Calculated properties

DFT (PBEsol) gives a neutral Hg vacancy (VHg) (site 1 of 2) in Zn3Hg2S5 [Cm] (30-atom cell, from the pure elements) an E_f of 1.95 eV. DFT (r2SCAN) predicts that a neutral Li self-interstitial (Li_i) in TaLi2SbO6 [R3] (40-atom cell, from the pure elements) (remark: doubtful: it includes the strain energy of another functional's geometry) has an E_f of -0.33 eV. DFT (PBEsol) predicts that a neutral Al vacancy (site 4 of 4) in Ti2WAl9 [P4/mmm] (24-atom cell, from the pure elements) has an E_f of 1.47 eV. DFT (PBE) predicts that a neutral Si-on-Ge antisite in GeSi5 [I-4m2] (30-atom cell, Si-rich) has an E_f of 0.00 eV.